crystal & space group & method & result \\
\hline
vanadium oxytrifluoride (VOF3) & Pca21 & HSE06 & calculated band gap 5.0 eV \\
AgMg4Zn3 & R-3m & r2SCAN & shear modulus 26.4 GPa; Young's modulus 69.3 GPa; Poisson ratio 0.31; density 4.76 g/cm³; hydrostatic bulk modulus 61.0 GPa; universal anisotropy index 5.6 \\
CaIn3Sn & Cmcm & r2SCAN & volume 27 Å³ per atom \\
ClO4PbTc & Pmn21 & r2SCAN & field gradient Vzz (Pb) -8.77 ×10²¹ V/m²; field gradient's asymmetry (Pb) 0.87; field gradient Vzz (Tc) 5.41 ×10²¹ V/m²; field gradient's asymmetry (Tc) 0.37; quadrupole coupling size (Tc) 16.9 MHz; highest NQR line (Tc) 2.78 MHz \\
Ag2AuZn5 & I4/mmm & r2SCAN & resistivity times mean free path along worst axis 10.0 ×10⁻¹⁶ Ω m² \\
AuS4Ti2 & Fd-3m & r2SCAN & mean spins with what they induce (Ti) 0.44 μB \\
Ca8Rh2Pd & Cm & r2SCAN & field gradient Vzz (Rh) -5.96 ×10²¹ V/m²; field gradient's asymmetry (Rh) 0.16; field gradient Vzz (Pd) 4.47 ×10²¹ V/m²; field gradient's asymmetry (Pd) 0.76; quadrupole coupling size (Pd) 71.4 MHz; highest NQR line (Pd) 19.6 MHz \\
BaGe2Zn2 & I4/mmm & r2SCAN & interband ε2 (3 eV) 12; interband ε2 (5 eV) 6.6 \\
GeO8SrV2 & P-3 & r2SCAN & bulk over shear modulus 1.08; longitudinal sound speed 4.59 km/s; transverse sound speed 2.95 km/s; mean sound speed 3.24 km/s; Debye temperature 405 K; minimum lattice thermal conductivity 1.0 W/(m K) \\
AlGaPdSr & R3m & r2SCAN & absorption of a small sphere in water (400 to 700 nm) 30 μm²/μm³; absorption of a small sphere in water (700 to 1350 nm) 6.9 μm²/μm³ \\
CeCl2GeNd & P3m1 & r2SCAN+rVV10 & hole mass (in the ab plane) 46 m_e \\
LaMgPd2 & Pmmn & r2SCAN & unscreened plasma energy of free electrons 4.08 eV; least unscreened plasma energy over polarisations 1.99 eV; lowest plasmon 8.93 eV; plasmonic quality −ε1/ε2 at 633 nm 0.53; sunlight absorbed by an opaque piece 40 %; daylight through a 10 nm film 40 % \\
Sr2LaAu6 & P6/mmm & r2SCAN & width of hyperbolic range 0.00 eV; mean interband ε2 from 800 to 2500 nm 18 \\
Ca3Ga4Rh2 & C2/m & r2SCAN & mean Bader basin volume (Ca) 14.5 Å³; mean Bader basin volume (Rh) 24.9 Å³; mean Bader basin volume (Ga) 24.0 Å³ \\
Ca3Zn3Al2 & Pnma & r2SCAN & field gradient Vzz (Al) 1.63 ×10²¹ V/m²; field gradient's asymmetry (Al) 0.47; quadrupole coupling size (Al) 5.76 MHz; highest NQR line (Al) 1.66 MHz \\
NiRhZn2 & P4/mmm & r2SCAN & field gradient Vzz (Ni) 1.01 ×10²¹ V/m²; field gradient's asymmetry (Ni) 0.00; quadrupole coupling size (Ni) 3.97 MHz; highest NQR line (Ni) 1.98 MHz; field gradient Vzz (Rh) -1.00 ×10²¹ V/m²; field gradient's asymmetry (Rh) 0.00 \\